## interstitial fluorine in amorphous indium gallium zinc oxide (In:Ga:Zn = 2:1:2)
HSE06 (relaxed in HSE06) results
remark: a learned potential made the glass; not checked against measurements; a lower hop is often missed; one hop doesn't show how mobile it is
standard deviation over sites of the lowest single-hop barrier for F migration, charge -1: 0.43 eV

## interstitial H in amorphous In-Sb oxide (In:Sb = 5:1)
HISS results
remark: a learned potential made the glass; not checked against measurements
σ over sites of the lowest single-hop barrier, proton hopping to another O, charge +1: 0.18 eV